Calculated properties

insertion SiBr$_4$(g) + SiH$_2$(g) → SiH$_2$BrSiBr$_3$(g) | PW6B95-D3(BJ)//ωB97X-D3(BJ) (remark: the same calculation in ωB97M-V missed its lab check on activation energies) | activation enthalpy at 298 K (from separated reactants, singlet path) -30.9 kJ/mol
gas-phase formation of GeCl$_3$CH$_2$CH$_3$ and Al(C$_2$H$_5$)$_2$Cl from GeCl$_4$ and Al(C$_2$H$_5$)$_3$ via ligand exchange | PW6B95-D3(BJ)//ωB97X-D3(BJ) (remark: not checked against measurements) | activation enthalpy at 298 K (from separated reactants, singlet path) 33.3 kJ/mol
gas-phase reaction SiI3OCH(CH2N(CH3)2)(CH3) → CH3N(CH3)CH2CHCH2 + SiI3OH | rev-vdW-DF2//PBE0-D3(BJ) (remark: the same calculation in ωB97M-V missed its lab check on main-group barriers) | activation enthalpy at 298 K (one step) 185.7 kJ/mol
gas-phase reaction Zn(NEt2)2 + NH3 → Zn(NH2)(NEt2) + HNEt2 | r2SCAN-D4//PBE0-D3(BJ) (remark: not checked against measurements; the saddle lies below the separated products; the barrier from the reactants' complex may be much higher) | activation enthalpy at 298 K (one step, from separated reactants) -1.0 kJ/mol
gas-phase reaction GeH3(iPr) → GeH2 + C3H8 | ωB97M(2)//PBE0-D3(BJ) (remark: the same calculation in ωB97M-V missed its lab check) | activation enthalpy at 298 K (one step) 254.2 kJ/mol
gas-phase oxygen atom transfer reaction MoO$_2$I$_2$ + CO → MoOI$_2$ + CO$_2$ | CCSD(T)//ωB97X-D3(BJ) (remark: the same calculation in ωB97M-V missed its lab check on activation energies; its basis overbinds saddles with such heavy atoms, so the barrier is probably too low) | activation enthalpy at 298 K (from separated reactants, singlet path) 129.1 kJ/mol
gas-phase formation of ReHF$_5$ and SiH$_3$SiH$_2$F from ReF$_6$ and Si$_2$H$_6$ via ligand exchange | PBE0-D3(BJ)//ωB97X-D3(BJ) (remark: not checked against measurements; strong spin-orbit coupling is left out) | activation enthalpy at 298 K (from separated reactants, doublet path) 72.6 kJ/mol
the gas-phase reaction GaMe2(tBu) → GaHMe2 + Me2C=CH2 | r2SCAN-D4//PBE0-D3(BJ) (remark: the same calculation in ωB97M-V missed its lab check) | activation enthalpy at 298 K (one step) 130.2 kJ/mol